Simulation summary

r²SCAN0 run on Sr2Ta2O7 (strontium pyrotantalate) (Cmcm), As dopant on an O site (As_O) (site 4 of 5), 1 in 28 finished: calculated electronic gap between occupied and empty levels = 2.606 eV, total spin moment ms of the cell = 1 μ_B, max. atomic spin moment ms = 0.467 μ_B
r²SCAN run on Mo2SSeTe2, Bi substituting for Se in a sheet, 1 in 6 (remark: doubtful) finished: electron affinity = 5.05 eV
HSE run on Pb6SSe2Te3 (P3m1), Ga dopant on a Pb site (Ga_Pb) (site 1 of 6), 1 in 18 (remark: doubtful: a missing or small moment may come from starting with too little spin, or none) finished: calculated maximum gap around the Fermi energy = 0.701 eV, calculated electronic gap between occupied and empty levels = 0.000 eV
PET-OMAD-S (machine-learned potential) run on Sn3Ge13 (Cm), neutral Ge vacancy (site 4 of 13), 48-atom cell, Ge-rich finished: E_form = -0.52 eV
LDA run on ZnMg5 (110) surface (P4/mmm), 6.7 Å film finished: work function Φ = 3.81 eV
r²SCAN run on Sr4MgZn3 (Pmm2), neutral Mg-on-Sr antisite (next to 7 Zn), 32-atom cell, from the pure elements finished: E_form = 0.58 eV
GGA-PBEsol run on In2Ga2PSb3 (R-3m), neutral Ga-on-Sb antisite (next to 6 Ga), 32-atom cell, from the pure elements (remark: doubtful) finished: E_form = 0.14 eV
GGA-PBEsol run on NaInGe (F-43m), Hg substituting for Na, 1 in 8 finished: density of electronic states g(E) within roughly 0.4 eV on either side of the Fermi level = 0.193 states/eV per atom
GGA-PBEsol run on La2Au7Al3 (P2/m), Ga substituting for Al (next to 2 Al and 6 Au), 1 in 6 finished: ΔE_sub = 0.25 eV
r²SCAN run on Ni3In (P63/mmc), (10-10) surface, 9.1 Å film finished: density of electronic states g(E) within roughly 0.2 eV on either side of the Fermi level = 0.847 states/eV per atom, DOS spin polarization near EF = -38.20 %, max. atomic spin moment ms = 0.588 μ_B
r²SCAN run on ZnCu2AgSc4 (R-3m), neutral vacant Ag site (Va_Ag), 32-atom cell, from the pure elements finished: E_form = 1.15 eV
HSE run on In3PAsSb (P-4m2), neutral vacant P site (Va_P) (site 1 of 2), 24-atom cell (remark: doubtful) finished: total spin moment ms of the cell = 0.000 μ_B, max. atomic spin moment ms = 0.000 μ_B
LDA run on stannite Ag2CdGeSe4 (I-42m), (100) surface, 14.7 Å film finished: electron affinity = 5.40 eV
GGA-PBEsol run on Pt5Mn (Cmmm) finished: longitudinal acoustic velocity (polycrystalline average) = 4.421 km/s, transverse acoustic velocity vT in polycrystalline form = 2.173 km/s, Debye temperature from elastic wave velocities = 296.6 K
r²SCAN+SOC run on Pt9RuMg2 (P4/mmm), Pd dopant on a Ru site (Pd_Ru), 1 in 4 (remark: doubtful: it includes the strain energy of another functional's geometry) finished: ΔE_sub = -0.49 eV
GGA-PBEsol run on Sn2Mn3Se2 (R-3m) finished: density of electronic states g(E) within roughly 0.4 eV on either side of the Fermi level = 0.556 states/eV per atom, DOS spin polarization near EF = -19.14 %, max. atomic spin moment ms = 1.856 μ_B